Calculated properties

r²SCAN+rVV10 run on porous organosilicate glass (SiCOH) with a CH3:Si ratio of 2:3 (Si27C18O45H54 model), reaction Si-O + H2O → Si-OH + H-O of one molecule with one Si-O bond, transition state for one representative 1.63 Å bond, attacked Si coordinated to 3 O and 1 C, leaving O coordinated to 2 Si at 133° to that bond (remark: the glass is a bond-switching model) finished: Bader charge on the attacked Si atom = 3.13 e, atoms-in-molecules (AIM) net charge of the leaving oxygen = -1.55 e, Bader effective charge of the O atom originating from the molecule = -1.35 e, Bader charge of the transferred hydrogen = 0.64 e
r²SCAN+rVV10 run on amorphous Si36N22C28H54 (SiCN:H, [H] = 39 at.%), reaction Si-C + CH3OH → Si-OCH3 + H-C of one molecule with one Si-C bond, before reaction, with the molecule adjacent to one 1.96 Å bond selected for low transition-state energy, the Si under attack bound to 1 N and 3 C, the leaving C to 1 H and 3 Si at 102°, 111° and 121° from the bond (remark: the glass is a bond-switching model) finished: Bader charge on the attacked Si atom = 2.80 e, atoms-in-molecules (AIM) net charge of the leaving carbon = -2.05 e, Bader effective charge of the O atom originating from the molecule = -1.18 e, Bader charge of the transferred hydrogen = 0.60 e